When Hg₂SiF₈ in C2/m, #12 is calculated with HSE06, the computed direct band gap is 4.48 eV, the bandgap calculated with spin–orbit coupling (SOC) is 3.71 eV and the computed lowest direct bandgap including spin-orbit interaction is 4.31 eV. When BaGeS₃ in P2₁/c, #14 is calculated with r²SCAN+rVV10, the mean atoms-in-molecules (AIM) charge on Ba is 1.54 e, the mean atoms-in-molecules (AIM) charge on Ge is 1.39 e and the mean atoms-in-molecules (AIM) charge on S is -0.98 e. We ran r²SCAN on BaNiPu2S4 in Cmcm and found that its plutonium 5f band centre (filled states only, Fermi level at zero) is -1.23 eV, its number of 3p electrons per sulfur atom in filled states is 4.7 and its sulfur 3p band centre (filled states only, Fermi level at zero) is -4.32 eV. We ran r²SCAN on Cs₂Na(CO₃)₂ in R-3m, #166 and found that its V/N is 16.4 Å³ per atom.